First-principles data

formula	symmetry	system	method	DOS within ~0.2 eV of EF [states/eV per atom]
Cd4 Pt1	No. 68	-	MS2	0.394
Hf3Te4	R-3m	+1.5% biaxial strain in the (0001) plane	r²SCAN	0.683